Calculated properties

Formula & Symmetry & Method & Remark & Result \\
\hline
Tl$_3$PmDy$_2$S$_6$ & C2/m, monoclinic & r2SCAN+rVV10 & 4f levels left out & calculated smallest direct gap 2.18 eV; bandgap calculated with spin–orbit coupling (SOC) 1.71 eV; calculated direct band gap with SOC 1.99 eV \\
Sr$_2$NiPtO$_6$ & C2/m, monoclinic & hybrid DFT (HSE06) & - & calculated smallest direct gap 0.68 eV \\
ordered RbNaPSe$_3$ & C2/m, monoclinic & hybrid DFT (HSE06) & - & calculated smallest direct gap 3.22 eV; bandgap calculated with spin–orbit coupling (SOC) 2.96 eV \\
RaSr$_5$O$_6$ & C2/m, monoclinic & hybrid DFT (HSE06) & - & calculated smallest direct gap 4.32 eV; bandgap calculated with spin–orbit coupling (SOC) 4.19 eV; calculated direct band gap with SOC 4.22 eV \\